[PBEsol on HSE06 geometries] monoclinic Ga₂O₃, Cl_O-Mg_Ga associate, defect charge +1, electron spin 1/2, O site with 3 O–Ga bonds averaging 1.91 Å and Ga site with 6 Ga–O bonds averaging 2.00 Å, symmetry approx. C1: N↑ − N↓ summed over all Cl atoms = 0.00 electrons, N↑ − N↓ summed over all Ga atoms = -0.01 electrons, N↑ − N↓ summed over all Mg atoms = 0.00 electrons, N↑ − N↓ summed over all O atoms = 1.01 electrons